## a-InGaZnO₄ (cooling rate 270 K/ps), O atom (bonded to 3 Ga at 1.85 to 2.02 Å), quenched, defect-free, sample ID 4
r²SCAN results
remark: such values missed their lab check; a learned potential made the glass
quadrupole coupling C_Q of ¹⁷O: 4.51 MHz
field-gradient asymmetry η: 0.34